DFT results

| Compound | Space group | Functional | Energy separation ΔE to the next valence band [eV] |
|---|---|---|---|
| ordered SrTe0.2Se0.8 | I4/m | r²SCAN+rVV10 | 0.00 |
| Cs3Rb2Cl3F2 | I4/mmm | r²SCAN+rVV10 | 0.00 |
| r-boron monosulfide | - | r²SCAN+rVV10 | 1.72 |
| Cu2ZnF8 | P21/c | r²SCAN | 0.00 |
| Na2SiN2 | Ibam | r²SCAN | 1.00 |
| Ba2BiSbS5 | Cmc21 | r²SCAN+rVV10 | 0.84 |
| BaCdSiSe4 | Ama2 | r²SCAN+rVV10 | 0.03 |
| KYZnSe3 | Cmcm | r²SCAN+rVV10 | 0.01 |